Task: estimate the HSE06 result for ordered Mg0.75Hg0.25S0.75Se0.25 [Amm2, #38].
Answer: mean electron effective mass 0.21 electron masses

Task: estimate the r2SCAN result for Mn3Fe3PtPd [P4mm] (on the lattice of Mn3Fe3PtNi).
Answer: theoretical band gap 0.00 eV

Task: estimate the PBEsol result for Cs2AuH5 [I4mm, #107] ((001) biaxial strain, ε = -1%).
Answer: theoretical smallest direct gap 1.242 eV

Task: estimate the PET-MAD-S 1.6 (machine-learned potential) result for CoVO4 [Cmmm, #65] ((100) biaxial strain, ε = -1%).
Answer: energy relative to the unstrained cell 3.526 meV/atom and mean in-plane stress, positive in tension -6.576 GPa

Q: What does PET-OMAD-S (machine-learned potential) give for SnSe3 [P4/nmm] (remark: doubtful: it relaxed to a cell whose proportions differ from the given one's by over 8%)?
A: The formation energy is -0.14 eV per atom.

Task: estimate the rev-vdW-DF2 result for MnO4 [P2/m, #10] (ferromagnetic (100) sheets with alternating magnetization).
Answer: density of states within about 0.4 eV of the Fermi level 0.690 states/eV per atom, largest spin moment on one atom 1.088 μB and energy relative to the ferromagnetic start 36.17 meV per Mn atom

Task: estimate the r2SCAN result for Mg2Fe2Ge2N [C2/m] (+1.5% biaxial strain in the (010) plane).
Answer: volume 14.3 Å³ per atom

Task: estimate the r2SCAN result for ordered Hf0.5Ti0.5NiSi [R3m, #160] ((0001) biaxial strain, ε = -0.5%).
Answer: hole mass (harmonic mean over directions) 0.809 m_e, energy relative to the unstrained cell 0.900 meV/atom and mean in-plane stress, positive in tension -1.708 GPa

Task: estimate the MACE-MPA-0 (machine-learned potential) result for Hf2Ir2Co2GaAl [P-4m2] (-2.4% biaxial strain in the (001) plane).
Answer: volume 14.8 Å³ per atom

Q: What does MS2 give for Na2TeF6 [P-31m, #162] (P-31m ordering, 33% unlike pairs)?
A: The formation energy is -1.93 eV per atom.

Q: What does PBEsol give for Ag9Pt [Pmmm] (remark: without LO-TO splitting)?
A: The highest zone-center phonon frequency is 179 cm⁻¹.

Task: estimate the PBEsol result for Hf2Ti2IrCu [P4/mmm] (remark: without LO-TO splitting).
Answer: highest zone-center phonon frequency 317 cm⁻¹

Task: estimate the OFR2 result for Pd6AlBi [Amm2, #38] (remark: doubtful: it includes the strain energy of another functional's geometry).
Answer: formation energy -0.42 eV per atom

Q: What does HSE06 give for PbTe [P63/mmc] (-1% uniaxial strain along [0001])?
A: The mean transverse strain is 0.399 %.

Q: What does EAM (force field) give for Co2Ni3Pd3 [P2/m, #10] (-1% axial strain in the [010] direction)?
A: The energy relative to the unstrained cell is 0.577 meV/atom and the uniaxial stress, positive in tension is -1.493 GPa.

Q: What does rVV10 give for La2Ni4Al3Si [P-4m2, #115] (lattice fixed to that of La2Pd4Al3Si) (remark: doubtful)?
A: The density of states within about 0.2 eV of the Fermi level is 0.755 states/eV per atom.